{"compound": "monoclinic CaPbZrTiO6", "space_group": "Pm", "method": "WC", "remark": "doubtful: the cell and its end members may not have kept one structure", "energy of mixing from CaPbTi2O6 and CaPbZr2O6 in the Pmm2 structure [meV/atom]": 7.506}